Simulation summary

Compound & Symmetry & Case & Method & Remark & Result \\
\hline
alpha-arsenic telluride & C2/m & As-site Mn, 4i site, CN = 6 (Te), mean d = 2.88 Å & DD-RSH-CAM & this charge state isn't settled & shortest Mn–Te separation, defect charge -1 2.86 Å; off-centre displacement of the Mn atom at charge -1 0.11 Å \\
uncovered (0001) face of cobalt & - & C atom (in CH3; bonded to 3 H, and to 3 Co of the surface) of reacted AlHMe2 (split into CH3Al (on Co), H (on Co) and CH3 (on Co)), coverage = 1.19/nm2 & r2SCAN ΔSCF on r2SCAN+rVV10 geometries & not checked against measurements; other products may be lower & core-level C 1s binding-energy shift (relative to C bonded to 3 H and Al in gaseous AlHMe2, after adding the adsorbate-free surface's work function) -0.85 eV; initial-state part of the C 1s shift (relative to C bonded to 3 H and Al in gaseous AlHMe2, after adding the adsorbate-free surface's work function) 2.41 eV; final-state (screening) part of the C 1s shift (relative to C bonded to 3 H and Al in gaseous AlHMe2, after adding the adsorbate-free surface's work function) -3.26 eV \\
substitutional Zr atom in the top layer of Cu(100) & - & - & r2SCAN+rVV10 on rescaled rev-vdW-DF2 geometries & the same calculation in rev-vdW-DF2 missed its lab check on pure metals & substitutional energy of Zr at the Cu site (μ_Zr and μ_Cu from the pure solids) 0.26 eV; seg. energy (ref. like site at depth 5.4 Å, negative favors this site) -0.26 eV \\
gas-phase protolysis Mo((CH3)3CN)2Cl2 + N2H4 → Mo((CH3)3CN)2(NH2NH)Cl + HCl & - & - & PBE0-D3(BJ)//ωB97X-D3(BJ) & the same calculation in ωB97M-V missed its lab check on transition metals' reaction enthalpies & H(products) − H(reactants) at 298 K 42.6 kJ mol⁻¹ \\
amorphous In-Ga-Zn oxide (In:Ga:Zn = 2:1:2) & - & Ga atom (bonded to 4 O; 2.86 Å from the defect) at interstitial H (charge -1; as H on metal; nearest metals In at 1.8 Å, In at 2.2 Å, Ga at 2.7 Å, Zn at 2.8 Å and Ga at 2.9 Å) & LAK on r2SCAN geometries & such values missed their lab check; a learned potential made the glass; usually not the lowest form at this charge & ⁷¹Ga quadrupolar coupling constant C_Q 15.7 MHz \\
outward hopping of F at the Al termination of NiAl(100) & - & from the preferred subsurface site in the top 2.15 Å to the preferred adsorption site, at 1.5 F atoms per nm² & rev-vdW-DF2 & not checked against measurements & overall activation energy (no ZPE) 0.55 eV; zero-point energy correction to the barrier -0.02 eV; kinetic prefactor (300 °C) 5.7e+12 s⁻¹ \\
the reaction Ti(C6H6)2(NH3)* → Ti(C6H6)2* + NH3* on N/Ti-terminated TiN(100) & - & - & r2SCAN+rVV10//rev-vdW-DF2 & the same calculation in rev-vdW-DF2 missed its lab check & intrinsic activation energy of the surface step, from the adsorbed reactant 0.17 eV \\
interstitial H in amorphous SnO2 & - & 156-atom sample no. 6 & r2SCAN + transition-state theory & a learned potential made the glass; the activation energy is too high, to judge by measurements on In-Ga-Zn oxides & common logarithm of the defect's diffusion coefficient in cm² s⁻¹, charge state +1, 100 °C -19.5; common logarithm of the defect's diffusion coefficient in cm² s⁻¹, charge state +1, 200 °C -15.6; common logarithm of the defect's diffusion coefficient in cm² s⁻¹, charge state +1, 300 °C -13.2; common logarithm of the defect's diffusion coefficient in cm² s⁻¹, charge state +1, 400 °C -11.5 \\
surface reaction SiH$_{2}$I$_{2}$* → SiH$_{2}$I* + I* over IrSi(011), Si-terminated, axes b < a < c, with a preadsorbed Cl density of 8.9 per nm² & - & periodic surface cell of 1.57 square nanometres & harmonic transition-state theory on RPBE//rev-vdW-DF2 & it may split as it lands; DFT didn't follow the whole path; the reactant is unbound in this method, so this means little & log₁₀ of the forward rate constant k$_{f}$ (s⁻¹) at 200 °C -11.5; log₁₀ of the forward rate constant k$_{f}$ (s⁻¹) at 300 °C -7.5; log₁₀ of the forward rate constant k$_{f}$ (s⁻¹) at 400 °C -4.6 \\
the gas-phase dissociative electron attachment e⁻ + Hf(NMe2)3(OAc) → Hf(NMe2)3 + OAc⁻ & - & - & B2GP-PLYP-D3(BJ)//ωB97X-D3(BJ) & not checked against measurements & thermochemical threshold at 0 K 2.79 eV \\
1.5% biaxially compressed SiO$_{2}$/Si(001) & - & added O atom (bonded to 2 Si at 1.62 Å with an angle of 155°; 8.1 Å into the Si from the interface) at interstitial O (charge 0; 8.1 Å into the Si from the interface) in a stack & HSE06 ΔSCF & atoms' shifts narrowly missed their lab check; one small model of the interface; includes this model's interface dipole & O 1s core-level shift with respect to the mean binding energy in the interior of a-SiO$_{2}$ without the defect -1.96 eV \\
a-InZnO (In:Zn = 2:1) & - & O atom (bonded to 4 In; 3.51 Å from the defect) at an O vacancy holding two H (charge +2; as one H on metal and a hydroxyl; the missing O was bonded to 4 In; nearest metals In at 1.9 Å, In at 2.4 Å, In at 2.5 Å, In at 2.9 Å and Zn at 3.5 Å) & LAK on r2SCAN geometries & such values missed their lab check; a learned potential made the glass; the sign means little, as η is near 1 & ¹⁷O NMR quadrupolar coupling parameter C_Q -2.51 MHz \\